crystal, system, theory, remark, result
an N vacancy with added 2 H near the interface of Si3N4 on the polar faces of GaN, "5.1 Å into the amorphous Si3N4 from interface 1, the Ga face, (0001), of GaN against Si3N4", r²SCAN, one site in one model; includes a wider rearrangement of the stack; the carrier is trapped on other atoms nearby; the passivant doesn't stay bonded at the defect; not checked against measurements, "energy required to remove 2 H as free atoms, with the charge staying at +2 6.53 eV"
"missing O atom with 2 H atoms added, near the boundary of amorphous La2O3 on amorphous SiO2", 1.8 Å into the amorphous La2O3 from interface 1, r²SCAN, one site in one model; a nearby site is lower; a lower state of another sort isn't counted; includes a wider rearrangement of the stack; not checked against measurements, "energy required to remove 2 H as free atoms, with the charge staying at +1 5.61 eV"
an O vacancy with added 2 H near the interface of Si4O5N2 on Si(001), 4.7 Å into the amorphous Si4O5N2 from interface 1, r²SCAN, one site in one model; its depth differs with its charge; not checked against measurements, "energy required to remove 2 H as free atoms, with the charge staying at 0 7.30 eV; binding energy relative to 2 free H atoms (positive if bound), Fermi level at mid-gap of Si 7.30 eV; energy gained on binding 2 isolated hydrogen atoms, Fermi level at the CBM of Si 7.30 eV"